4H-SiC in P63mc, Cl on C's site next to N on C's site, 4H polytype, charge +1, spin 1/2, on the hexagonal site of C and the hexagonal site of C, about C1 symmetry, nucleus: C with 4 Si at 1.83 to 1.91 Å, 1.83 Å from the atom with the most spin; hybrid DFT (HSE06); ¹³C Fermi contact term a: 30.5 MHz; dipolar part of the ¹³C hyperfine interaction, (A∥ − A$_{iso}$)/2: 1.66 MHz; net spin within the atom's Voronoi cell: 0.029 electrons; local s-channel spin population (PAW-sphere projection): 0.004 electrons; site-projected net spin of p character (PAW sphere): 0.003 electrons
C in Fd-3m, Au on C's site, charge 0, spin 3/2, about Td symmetry, nucleus: C with 4 C at 1.52 to 1.54 Å, 5.07 Å from the atom with the most spin, mean of 12 alike; DD-PBE0 on HSE06 geometries; ¹³C Fermi contact term a: 2.01 MHz; dipolar part of the ¹³C hyperfine interaction, (A∥ − A$_{iso}$)/2: 0.44 MHz; net spin within the atom's Voronoi cell: 0.008 electrons